Simulation summary

Co<sub>4</sub>CrMn<sub>3</sub>Ge<sub>4</sub> (space group No. 12); r2SCAN; cell volume per atom: 12.7 A^3/atom